Crystal; Symmetry; System; Method; Remark; Result
ReMo3S6Te2; Pmm2; -; r2SCAN+rVV10; doubtful: it includes the strain energy of another functional's geometry; energy of formation -0.7 eV/atom
RaLi2SiS4; I-42m; neutral S on the Si site, 32-atom cell; PBEsol; -; "calculated widest gap near the Fermi level 1.270 eV; calculated gap between filled and empty levels 1.270 eV"
Cr2ZrBa3O9; P-3m1; neutral Li interstitial defect, 30-atom cell, from the pure elements; r2SCAN; -; defect formation energy -0.8 eV
Al4Mg2Sr3; C2/m; (010)-oriented surface, 9.6 Å film; PBEsol; -; surface energy 0.7 J/m2
DyLiRbCsBr6; Pmmm; -; HSE06; doubtful: the k-points may have missed a band edge, or a crossing of bands; calculated band gap 3.8 eV
Ge3C2; Imm2; -; r2SCAN+SOC; doubtful: it includes the strain energy of another functional's geometry; energy of formation 0.5 eV/atom
GeSe2 (germanium diselenide); I-42d; Sn substituting for Se, 1 in 32; r2SCAN+rVV10; -; substitution energy 1.1 eV
ordered Cd0.25Zn0.75Te; P-4m2; neutral H interstitial defect, 32-atom cell, from the pure elements; PBEsol; -; defect formation energy 1.7 eV